PBE0-D3(BJ)/SMD//B3LYP-D4 run on Si(NH2)2(OH)-NHSiH3 + HF reaction in water (Si–N bond breaking, silicon nitride cluster model), 1 further explicit water, etchant at 1 mol/L, associative path (remark: this method missed its lab check) finished: free energy of the product complex with respect to the isolated reactants at 25 °C = -72.1 kJ/mol
PBE0-D3(BJ)/SMD//B3LYP-D4 run on the aqueous cleavage of the Si-Si bond of SiF3-SiH3 (a cluster model of silicon) by water (helped by NH3), 3 further explicit waters, etchant at 1 mol/L, associative path (remark: this method missed its lab check) finished: free energy of the product complex with respect to the isolated reactants at 25 °C = -128.9 kJ/mol
PBE0-D3(BJ)/SMD//B3LYP-D4 run on the aqueous cleavage of the Si-Si bond of SiH(SiH3)2-SiH3 (a cluster model of silicon) by OH⁻, 2 further explicit waters, etchant at 1 mol/L, associative path (remark: this method missed its lab check) finished: free energy of the product complex with respect to the isolated reactants at 25 °C = -42.0 kJ/mol
r²SCAN-D4/SMD//B3LYP-D4 run on Si–O bond rupture in Si(OH)3-OH on reaction with NH3 in aqueous medium, 3 further explicit waters, etchant at 1 mol/L, associative path (remark: this method missed its lab check) finished: free energy of the product complex with respect to the isolated reactants at 25 °C = 72.3 kJ/mol
PBE0-D3(BJ)/SMD//B3LYP-D4 run on the aqueous cleavage of the Si-N bond of SiF3-NHSiH3 (a cluster model of silicon nitride) by acid hydrolysis with H3O⁺, 3 further explicit waters, etchant at 1 mol/L, associative path (remark: this method missed its lab check) finished: free energy of the product complex with respect to the isolated reactants at 25 °C = -19.8 kJ/mol
LC-ωPBE-D3(BJ)/SMD//B3LYP-D4 run on aqueous cleavage of the Ti-N bond of Ti(OH)3-NHTi(OH)3 (a cluster model of the oxidised surface of a nitride of Ti) by two HF, 3 further explicit waters, etchant at 1 mol/L, its parts already together, a path on which the metal first binds the new group (remark: this method missed its lab check; includes the metal's uptake of water; the metal may hold too few waters; forms with a further bridge, which can be much lower, were left out) finished: free energy of the product complex with respect to the isolated reactants at 25 °C = -169.9 kJ/mol
ωB97M-V/SMD//B3LYP-D4 run on cleavage of the SiH(OH)-Si back bond (the Si-Si bond) by aqueous HF2⁻ and NH4⁺ on an edge of a ten-atom Si cluster capped with H, representing a Si(100) face, 3 further explicit waters, etchant at 1 mol/L, its parts already together, associative path (remark: this method missed its lab check) finished: free energy of the product complex with respect to the isolated reactants at 25 °C = -60.7 kJ/mol
LC-ωPBE-D3(BJ)/SMD//B3LYP-D4 run on aqueous reaction Si(OH)2F-OH + H2F3⁻ (Si–O bond scission), 3 further explicit waters, etchant at 1 mol/L, associative path (remark: this method missed its lab check) finished: free energy of the product complex with respect to the isolated reactants at 25 °C = -10.7 kJ/mol
ωB97M-V/SMD//B3LYP-D4 run on the aqueous cleavage of the B-O bond of B(OH)2-OSi(OH)3 (a cluster model of borosilicate glass) by OH⁻, 6 further explicit waters, etchant at 1 mol/L, associative path (remark: this method missed its lab check) finished: free energy of the product complex with respect to the isolated reactants at 25 °C = -19.9 kJ/mol
r²SCAN-D4/SMD//B3LYP-D4 run on aqueous H2O2 etch step on an oxidized Hf nitride surface (cluster HfF3-NH2, Hf-N bond broken, O-O bond kept), 3 further explicit waters, etchant at 1 mol/L, a path on which the metal first binds the new group (remark: this method missed its lab check; includes the metal's uptake of water; the metal may hold too few waters) finished: free energy of the product complex with respect to the isolated reactants at 25 °C = -178.6 kJ/mol
DLPNO-CCSD(T)/CBS//B3LYP-D4 plus ωB97M-V/SMD solvation run on HF2⁻-mediated Si–O bond scission in the SiO2 model cluster Si(OSiH3)F2-OSiH3 in water, 1 further explicit water, etchant at 1 mol/L, associative path (remark: this method missed its lab check; with so few waters the separated reactants lie too high, so the etchant seems too reactive) finished: free energy of the product complex with respect to the isolated reactants at 25 °C = -11.5 kJ/mol
ωB97M-V/C-PCM//B3LYP-D4 run on aqueous cleavage of the Si-N bond of Si(NHSiH3)(OH)2-NHSiH3 (a cluster model of silicon nitride) by the HO2⁻ anion with its O-O bond intact, 3 further explicit waters, etchant at 1 mol/L, associative path (remark: this method missed its lab check) finished: free energy of the product complex with respect to the isolated reactants at 25 °C = -25.8 kJ/mol
ωB97M-V/C-PCM//B3LYP-D4 run on cleavage of the Si–O bond in the Sn silicate model cluster Si(OH)3-OSn(OH)3 by aqueous HF, 3 further explicit waters, etchant at 1 mol/L, associative path (remark: this method missed its lab check; includes the metal's uptake of water; the metal may hold too few waters; forms with a further bridge, which can be much lower, were left out) finished: free energy of the product complex with respect to the isolated reactants at 25 °C = -48.0 kJ/mol
LC-ωPBE-D3(BJ)/SMD//B3LYP-D4 run on the aqueous cleavage of the Si-O bond of SiF3-OZr(OH)3 (a cluster model of a silicate of Zr) by water (helped by H3PO4), 3 further explicit waters, etchant at 1 mol/L, associative path (remark: this method missed its lab check; includes the metal's uptake of water; the metal may hold too few waters; forms with a further bridge, which can be much lower, were left out) finished: free energy of the product complex with respect to the isolated reactants at 25 °C = -44.2 kJ/mol
DLPNO-CCSD(T)/CBS//B3LYP-D4 plus ωB97M-V/SMD solvation run on aqueous Si-O scission with HF as the etching species (SiF3-OSiH3 cluster for SiO2), 2 further explicit waters, etchant at 1 mol/L, associative path (remark: this method missed its lab check) finished: free energy of the product complex with respect to the isolated reactants at 25 °C = 20.9 kJ/mol
PBE0-D3(BJ)/SMD//B3LYP-D4 run on the aqueous cleavage of the Si-Si bond of SiH2(SiH3)-SiH3 (a cluster model of silicon) by F⁻, 4 further explicit waters, etchant at 1 mol/L, associative path (remark: this method missed its lab check) finished: free energy of the product complex with respect to the isolated reactants at 25 °C = -4.6 kJ/mol